Formula & Symmetry & Theory & DFT band gap change on transformation to the chalcopyrite structure [eV] & Relative volume change on going to the chalcopyrite phase [%] \\
\hline
zinc titanium nitride & R-3m, #166 & the relaxation of a second structure type (r2SCAN) & 1.18 & 22.0 \\
silver mercury selenide (AgHgSe2) & R-3m, #166 & the relaxation of a second structure type (r2SCAN+rVV10) & 0.00 & 25.1 \\
mercury cadmium oxide (HgCdO2) & R-3m, #166 & the relaxation of a second structure type (r2SCAN+rVV10) & -0.87 & 4.1 \\